First-principles data

Y2Cr2CoAl (space group C2/m) was studied in PET-OMat-S (machine-learned potential) (remark: doubtful: the cell and its end members may not have kept one structure), where its formation energy referenced to the R$\bar{3}$m phases of Y$_{2}$Cr$_{3}$Al and Y$_{2}$Co$_{3}$Al equals -3.167 meV per atom.